Formula; Symmetry; Theory; Result
TlIrO₃; No. 148; DFT-r2SCAN; "spectral width of the hyperbolic region 0.00 eV; C*_ab 11; CIELAB lightness 50; a* (redness/greenness) 11; b* -2; minimum principal-axis plasma energy ħω_p,min 0.41 eV"
BaPtSn3; I4mm; DFT-r2SCAN; "phonon-limited resistivity at 300 K along the most conductive direction (r2SCAN) 19.47 μΩ·cm; ρ_max/ρ_min over crystal directions in r2SCAN 1.38; phonon contribution to the resistivity at 77 K (Ziman formula, r2SCAN meta-GGA) 4.32 μΩ·cm; temperature coefficient of the phonon-limited resistivity at 300 K in r2SCAN 0.35 % per K; electron transport lifetime τ_tr at 300 K (Drude model, r2SCAN) 12.6 fs; ħω_p (r²SCAN) 4.26 eV"